Calculated properties

| formula | system | theory | remark | BE(O 1s) relative to the Fermi edge with single-line experimental calibration [eV] |
|---|---|---|---|---|
| Ru(0001), with a quarter layer of O in hcp hollows (2×2) | surface O atom (bonded to 3 Ru, and to Ti of the adsorbate; 0.4 Å above the adsorbate-free surface's top heavy atom) beside intact adsorbed TiBr4, coverage 0.99 per nm² | r2SCAN ΔSCF on r2SCAN+rVV10 geometries | its lab check passed, but had no case like this; partly dissociated, with a bond stretched by over 18%; at best metastable, as a reacted form is lower; a bond of the surface opens | 530.40 |